DFT results

fluorite calcium difluoride, O at the F position paired with Na at the Ca position, charge +2, atom: Na with 5 F at 2.12 to 2.56 Å and 1 O at 2.27 Å, part of the defect | HSE06 ΔSCF on r2SCAN geometries (remark: such values missed their lab check, which had only other elements; HSE06 may give another structure) | core-level Na 1s binding-energy shift (relative to Na on Ca's site at charge -1): 1.65 eV
cadmium(II) telluride, Na at the Cd position paired with In at the Cd position, charge 0, atom: Na with 4 Te at 2.94 to 2.98 Å, part of the defect | PBEsol ΔSCF on r2SCAN geometries (remark: such values missed their lab check, which had only other elements) | core-level Na 1s binding-energy shift (relative to Na on Cd's site at charge -1): 0.30 eV